Calculated properties

Formula; Symmetry; Theory; dω_max/dP [cm-1/GPa]; Mode Grüneisen parameter γ(ω_max); Lowest Grüneisen parameter among modes from 50 cm-1 upward; Bulk modulus of elasticity [GPa]; experimental value
ZnSnSbAs; I212121; r2SCAN+rVV10; 7.0; 1.76; -2.2; 56; -
KBaAsO4; Pnma; r²SCAN; 8.1; 0.50; -0.2; 53; -
NiIr2; Immm; r²SCAN; 2.1; 3.13; 1.9; 328; -
CoP3; Im-3; r²SCAN; 3.6; 1.17; 0.24; 158; bulk modulus 152 GPa (skutterudite)